First-principles data

Compound, Symmetry, System, Theory, Remark, Result
substitutional N at the O site in amorphous InGaZnO4, -, "O site coordinated by one Ga (1.86 Å), one In (2.17 Å) and two Zn (2.18, 2.19 Å) in the pristine host", r²SCAN, "a learned potential made the glass; not checked against measurements, and a related check on crystals missed; the RPA puts such levels lower in energy; one site in one model", (−/+) level's depth below the conduction band minimum 0.34 eV
diamond-cubic Ge, Fd-3m, "interstitial Ge, at the measured lattice, charge +1, spin 1/2, about Cs symmetry, nucleus: Ge with 4 Ge at 2.41 to 2.55 Å, part of the defect and with the most spin", DD-PBE0 on HSE06 geometries, this charge is never the stable one, Voronoi atomic spin population ρ 0.339 electrons
"hydroxylated monoclinic ZrO2(-111), with 4.5 bridging OH per nm²", -, "reaction C3H9OSi* + H2 → C3H10OSi + H* at a full inhibitor layer of (dimethylamino)trimethylsilane (bound by SiMe3(NMe2) + H* → SiC3H9* + C2H7N; 3.0 per nm²), 1.33 nm² cell, gas at 10 Pa", transition-state theory on HSE06-D3(BJ)//r2SCAN+rVV10, r2SCAN+rVV10 missed its lab check on layers' densities and losses; a higher saddle may lie on the way; a lower path may exist, "Arrhenius activation energy of the reaction from the adsorbed state at 250 °C 1.12 eV; decadic logarithm of the rate coefficient in s⁻¹ for reaction out of the adsorbed state at 250 °C -2.1; lg(k_rev/s⁻¹), T = 250 °C 11.4; log10 of the reaction probability at 250 °C -17.8"
"initially bare Cu(111), after adsorbing 6.1 I per nm²", -, "removal of one surface atom as CuI(g), 0.66 nm² cell", RPBE//r2SCAN+rVV10, not checked against measurements; an upper bound, "minimum removal energy over the sites sampled, any ligands coming from the surface 2.62 eV"
uncovered (111) face of CoSi2 with a terminal silicon–cobalt–silicon trilayer, -, "surface Co atom (bonded to 7 Si, and to P of the adsorbate; 0.4 Å below the adsorbate-free surface's top heavy atom) beside intact adsorbed PH3, coverage 0.91 × 10¹⁴ cm⁻²", PBEsol ΔSCF on r2SCAN+rVV10 geometries, "its lab check passed, but had no case like this; its calibration, in a metal, may not carry over", BE(Co 2p3/2) relative to the Fermi edge with single-line experimental calibration 778.64 eV
molybdenum (110) surface with half a monolayer of oxygen adsorbed in three-fold hollows in a (2×1) pattern, -, "reaction WF6 → WF5* + F* (dissociative adsorption), lateral cell area of 1.12 nm²", r2SCAN+rVV10, this method missed its lab check on barriers; a structure isn't fully relaxed; other bonds change too, reverse reaction barrier 0.99 eV
organosilicate glass (SiCOH) with 25% of its bridges as Si-CH2-Si (Si32C16O48H32 model), -, "reaction Si-O + HF → Si-F + H-O of one molecule with one Si-O bond, single typical site: bond length 1.62 Å, Si under attack with 4 O neighbors, departing O with 2 Si neighbors and a bond angle of 144°", PBE0-D3(BJ) on r2SCAN+rVV10 geometries, the same calculation in r2SCAN+rVV10 missed its lab check on reaction energies; the glass is a bond-switching model, E(product) − E(empty glass) − E(free molecule) 0.31 eV
the reaction CHOH* → CH* + OH* on Al/Ir-terminated IrAl(110), -, -, rev-vdW-DF2, -, "breaking C-O bond distance at the TS 2.00 Å; imaginary frequency of the transition state (magnitude, rigid slab) 228 1/cm; Q_ads^TS (Bader, net) -0.90 e; zero-point energy correction to the forward activation energy -0.08 eV"